{"compound": "LiCl", "space_group": "P6₃/mmc", "method": "r2SCAN0", "heat of formation [eV/atom]": -2.09, "experiment": "LiCl (cubic, Fm-3m): formation enthalpy -408.8 kJ/mol (298 K)"}
{"compound": "TaIrBe", "space_group": "Pnma", "method": "GGA-PBE", "heat of formation [eV/atom]": -0.57}
{"compound": "UIrSi₃", "space_group": "I4mm", "method": "GGA-PBE", "heat of formation [eV/atom]": -0.56}
{"compound": "U₄Co₇Si₆", "space_group": "Im3̄m", "method": "r²SCAN", "heat of formation [eV/atom]": -0.40}
{"compound": "NiRuTaTe2", "space_group": "P1", "method": "r2SCAN+rVV10", "heat of formation [eV/atom]": -0.36}
{"compound": "TaW₄C₄N", "space_group": "Amm2", "method": "r²SCAN", "heat of formation [eV/atom]": -0.39}
{"compound": "RbFeOBr2", "space_group": "Pbcm", "method": "r2SCAN+rVV10", "heat of formation [eV/atom]": -1.55}
{"compound": "L12 Fe3Ga", "space_group": "Pm-3m", "method": "r²SCAN", "heat of formation [eV/atom]": -0.13}